DFT results

bare W(110) surface versus an amorphous Si$_3$N$_4$ surface with 4.3 NH$_2$ per nm² and 4.3 NH per nm², initial uptake of bis(tert-butylimido)bis(dimethylamido)molybdenum after the inhibitor butanal (100 Pa; a layer with a one-molecule gap in each cell wherever it stays), precursor pressure at the surface 10 Pa by transition-state theory on optB88-vdW//r²SCAN+rVV10 (no better than guessing on published processes) (remark: r2SCAN+rVV10 missed its lab check on sticking probabilities; first steps on ideal surfaces, not a film's selectivity; one patch of a glass that a learned potential made; the limits are for a further step that takes 1 s or no time; the slab has a lower form; this approach missed its lab check on selectivity; uptake on W(110) is rough) => minimum log10 ratio of the uptake rate on W(110) to that on Si$_3$N$_4$ at 350 °C -12.7, upper end of the range of log10(rate on W(110) / rate on Si$_3$N$_4$) for uptake at 350 °C -10.6